Calculated properties

Compound & Space group & Method & Remark & Mixing energy relative to Sn$_{2}$PtSe$_{6}$ and Ti$_{2}$PtSe$_{6}$ in the P$\bar{3}$1m structure [meV/atom] \\
\hline
TiSnPtSe6 & P312 & r²SCAN+rVV10 & doubtful: the cell and its end members may not have kept one structure & 54.18 \\